DFT results

1. GaPtSc [Pnma]: r²SCAN bulk modulus K 135 GPa
2. InYTe3 [Cmc2_1]: r2SCAN+rVV10 bulk modulus K 25 GPa
3. Ta3Sr2NaO9 [P-3m1]: r²SCAN bulk modulus K 205 GPa
4. CoHf [Pm-3m]: r²SCAN bulk modulus K 149 GPa
5. V3CuO8 [P-1]: r2SCAN+U bulk modulus K 60 GPa
6. ordered CuIn0.5Al0.5Se1.5S0.5 [P1]: r²SCAN bulk modulus K 69 GPa
7. Ag4TeSe2 [P1]: r²SCAN bulk modulus K 40 GPa
8. Ruddlesden-Popper Zr2Ba3S7 [I4/mmm]: r²SCAN bulk modulus K 65 GPa